W-site B in amorphous Ta40W35Si25, arithmetic mean over sites
functional: PBEsol on r2SCAN geometries
remark: not checked against measurements; a learned potential made the glass; some hops don't start from their lowest state; only 2 sites gave a value; sites were chosen for an easy hop of the host's atom
migration energy for exchange with a neighbouring W vacancy: 0.99 eV

Ge on W's site in amorphous WSi2, mean over sites
functional: RPBE on r2SCAN geometries
remark: not checked against measurements; a learned potential made the glass; other atoms move most in some hops; sites were chosen for an easy hop of the host's atom
migration energy for exchange with a neighbouring W vacancy: 0.62 eV

W-site Bi in amorphous W64B20N16, arithmetic mean over sites
functional: RPBE on r2SCAN geometries
remark: not checked against measurements; a learned potential made the glass; some hops end in hardly any well; only 1 site gave a value; sites were chosen for an easy hop of the host's atom
migration energy for exchange with a neighbouring W vacancy: 0.10 eV
vacancy-assisted diffusion activation energy measured from the W self-diffusion value (difference of migration barriers, less the binding to the vacancy): -1.96 eV

B on W's site in amorphous W50Si20N30, mean over sites
functional: r²SCAN
remark: not checked against measurements; a learned potential made the glass; some hops don't start from their lowest state; the glass settled further at some sites; sites were chosen for an easy hop of the host's atom
migration energy for exchange with a neighbouring W vacancy: 1.56 eV

W-site Ag in amorphous W39Si23N38, arithmetic mean over sites
functional: r²SCAN
remark: not checked against measurements; a learned potential made the glass; sites were chosen for an easy hop of the host's atom
migration energy for exchange with a neighbouring W vacancy: 1.18 eV